Computed values

Within ωB97M-V/SMD//B3LYP-D4, hydrolysis of the Ge–Si bond in the SiGe cluster model Ge(SiH₃)(OH)₂-SiH₃ by H2O in aqueous solution (+6 explicit H2O, pure H2O, direct, no adduct) (remark: this method missed its lab check) is found to have an electronic energy of the reactant complex relative to the isolated reactants of -52.4 kJ/mol, an electronic energy of the first transition state relative to the separated reactants (Ge-O forms, Ge-Si breaks and H transfer) of 92.2 kJ/mol, an electronic energy of the intermediate (bond cleaved, new group on the center) relative to the separated reactants of 84.4 kJ/mol, an electronic energy of TS2 (2 H transfers) relative to the separated reactants of 91.0 kJ/mol and an electronic energy of the post-reactive complex measured from the reactants at infinite separation of -66.9 kJ/mol. the reaction of SiH(OH)₂-SiH₃ with H₂O₂/HF in water (Si-Si bond oxidation, silicon cluster model) (stepwise oxidation by 1 molar preassociated etchant with 3 added explicit waters) was studied in ωB97M-V/SMD//B3LYP-D4 (remark: this method missed its lab check), where its electronic energy of the reactant complex relative to the isolated reactants equals -39.7 kJ/mol, its electronic energy of the first saddle point (Si–O bond making with H transfer) relative to the separated-reactant asymptote equals 12.2 kJ/mol, its ΔEel(separated reactants → intermediate adduct) equals 6.3 kJ/mol, its electronic energy of the second transition state relative to the separated reactants (Si-O forms, Si-Si breaks, O-O breaks and 2 H transfers) equals 35.0 kJ/mol and its electronic energy of the post-reactive complex measured from the reactants at infinite separation equals -601.4 kJ/mol. Within ωB97M-V/SMD//B3LYP-D4, the aqueous cleavage of the Si-O bond of Si(SiH3)3-OH (a cluster model of silicon) by OH⁻ (plus 3 explicit H2O, etchant conc. 1 M, proceeding associatively) (remark: this method missed its lab check) is found to have an electronic energy of the reactant complex relative to the isolated reactants of -79.1 kJ/mol, an electronic energy of the first saddle point (Si–O bond making with H transfer) relative to the separated-reactant asymptote of -28.7 kJ/mol, a ΔEel(separated reactants → intermediate adduct) of -66.3 kJ/mol, a ΔE(TS2, Si–O cleavage) relative to separated reactants of -41.3 kJ/mol and an electronic energy of the post-reactive complex measured from the reactants at infinite separation of -79.2 kJ/mol. Within ωB97M-V/SMD//B3LYP-D4, the aqueous cleavage of the Zr-O bond of ZrF3-OSi(OH)3 (a cluster model of a silicate of Zr) by acid hydrolysis with H3O⁺ (3 further explicit waters, etchant at 1 mol/L, hydrolysis) (remark: this method missed its lab check; includes the metal's uptake of water; the metal may hold too few waters; forms with a further bridge, which can be much lower, were left out) is found to have an electronic energy of the reactant complex relative to the isolated reactants of -120.6 kJ/mol, an electronic energy of the Zr–O bond-breaking TS with respect to the isolated reactants of -119.4 kJ/mol and an electronic energy of the post-reactive complex measured from the reactants at infinite separation of -118.6 kJ/mol. the aqueous oxidation of the Ge-Ge bond of GeH(GeH3)2-GeH3 (a cluster model of germanium) by H2O2 with HCl (3 further explicit waters, etchant at 1 mol/L, its parts already together, one-step oxidation) was studied in ωB97M-V/SMD//B3LYP-D4 (remark: this method missed its lab check), where its electronic energy of the reactant complex relative to the isolated reactants equals -25.2 kJ/mol and its electronic energy of the post-reactive complex measured from the reactants at infinite separation equals -391.4 kJ/mol. Within ωB97M-V/SMD//B3LYP-D4, the Si–O bond cleavage of Si(OH)₃–OSi(CH₃)₃ by HF together with H₃O⁺ in aqueous solution (cluster model of a silylated oxide or low-k dielectric film) (extra explicit H2O: 3, etchant: 1 mol/L, preassociated, mechanism: associative) (remark: this method missed its lab check) is found to have an electronic energy of the reactant complex relative to the isolated reactants of -47.2 kJ/mol, an electronic energy change from the isolated reactants to the first TS (silicon–fluorine bond formation and 3 hydrogen transfers) of -15.6 kJ/mol, a ΔE_elec of the first intermediate (adduct) vs. separated reactants of -60.8 kJ/mol, an electronic energy of the second transition state (hydrogen transfer) with respect to the isolated reactants of -29.7 kJ/mol, a ΔE_elec of INT2 (adduct) vs. separated reactants of -40.1 kJ/mol and a ΔE(TS3, H transfer) relative to isolated reactants of -38.2 kJ/mol. the aqueous cleavage of the Si-O bond of SiH2(GeH3)-OH (a cluster model of SiGe) by HF (3 further explicit waters, etchant at 1 mol/L, associative path) was studied in ωB97M-V/SMD//B3LYP-D4 (remark: this method missed its lab check), where its electronic energy of the reactant complex relative to the isolated reactants equals -29.8 kJ/mol, its electronic energy change from the isolated reactants to the first TS (silicon–fluorine bond formation and 2 hydrogen transfers) equals -0.1 kJ/mol, its ΔE_elec of the first intermediate (adduct) vs. separated reactants equals -1.7 kJ/mol, its electronic energy of TS2 (2 H transfers) relative to the separated reactants equals -3.3 kJ/mol, its ΔE_elec of INT2 (adduct) vs. separated reactants equals -48.5 kJ/mol and its electronic energy of the post-reactive complex measured from the reactants at infinite separation equals -45.5 kJ/mol. Within ωB97M-V/SMD//B3LYP-D4, the aqueous cleavage of the Mo-N bond of MoO2(OH)-NHMoO2OH (a cluster model of the oxidised surface of a nitride of Mo) by F⁻ (3 further explicit waters, etchant at 1 mol/L, a path on which the metal first binds the new group) (remark: this method missed its lab check; includes the metal's uptake of water; the metal may hold too few waters; forms with a further bridge, which can be much lower, were left out) is found to have an electronic energy of the reactant complex relative to the isolated reactants of -107.2 kJ/mol, an electronic energy of the first saddle point (Mo–F bond making with H transfer) relative to the separated-reactant asymptote of -110.4 kJ/mol, a relative electronic energy of the intermediate with the bond uncleaved and a new ligand other than water at the metal center (separated reactants = 0) of -141.4 kJ/mol, a ΔE(TS2, Mo–N cleavage) relative to separated reactants of -108.9 kJ/mol and an electronic energy of the post-reactive complex measured from the reactants at infinite separation of -187.6 kJ/mol. the aqueous cleavage of the Si-Si bond of SiHF2-SiH3 (a cluster model of silicon) by HF2⁻ with NH4⁺ (3 further explicit waters, etchant at 1 mol/L, its parts already together, associative path) was studied in ωB97M-V/SMD//B3LYP-D4 (remark: this method missed its lab check), where its electronic energy of the reactant complex relative to the isolated reactants equals -34.1 kJ/mol, its electronic energy of the Si–F bond-forming first transition state with respect to the separated reactants equals -33.7 kJ/mol, its ΔE_elec of the first intermediate (adduct) vs. separated reactants equals -61.2 kJ/mol, its ΔE_TS2 vs. isolated reactants, Si-F formation + H transfer equals -35.3 kJ/mol, its ΔE_elec of INT2 (adduct) vs. separated reactants equals -44.3 kJ/mol and its electronic energy of the third transition state relative to the separated reactants (Si-Si breaks) equals -3.1 kJ/mol. F⁻-induced Si–O bond scission in the SiO₂ model cluster Si(OSiH₃)(OH)₂-OSiH₃ in water (plus 6 explicit H2O, etchant conc. 1 M, proceeding associatively) was studied in ωB97M-V/SMD//B3LYP-D4 (remark: this method missed its lab check), where its electronic energy of the reactant complex relative to the isolated reactants equals -62.8 kJ/mol, its electronic energy of the Si–F bond-forming first transition state with respect to the separated reactants equals -46.7 kJ/mol, its ΔEel(separated reactants → intermediate adduct) equals -66.9 kJ/mol, its ΔE(TS2, Si–O cleavage) relative to separated reactants equals -15.8 kJ/mol and its electronic energy of the post-reactive complex measured from the reactants at infinite separation equals -45.1 kJ/mol. the NH₃-assisted oxidation by H₂O₂ in water of the Si-Ge bond in a Si(OH)₃-GeH₃ cluster representing SiGe (stepwise oxidation by 1 molar preassociated etchant with 3 added explicit waters) was studied in ωB97M-V/SMD//B3LYP-D4 (remark: this method missed its lab check), where its electronic energy of the reactant complex relative to the isolated reactants equals -50.0 kJ/mol, its electronic energy of the Si–O bond-forming first transition state with respect to the separated reactants equals -28.4 kJ/mol, its ΔEel(separated reactants → intermediate adduct) equals -46.2 kJ/mol, its ΔE_TS2 vs. isolated reactants, Ge-O formation + Si-Ge scission + O-O scission + H transfer equals -20.9 kJ/mol and its electronic energy of the post-reactive complex measured from the reactants at infinite separation equals -522.7 kJ/mol. Within ωB97M-V/SMD//B3LYP-D4, water-induced Ge–Ge bond scission in the Ge(GeH₃)(OH)₂-GeH₃ cluster model of germanium in aqueous solution (etchant at 1 mol/L, no additional explicit waters, direct adduct-free path) (remark: this method missed its lab check) is found to have an electronic energy of the reactant complex relative to the isolated reactants of -18.2 kJ/mol, an electronic energy of the transition state relative to the separated reactants (Ge-O forms, Ge-Ge breaks and H transfer) of 134.3 kJ/mol and an electronic energy of the post-reactive complex measured from the reactants at infinite separation of -22.6 kJ/mol.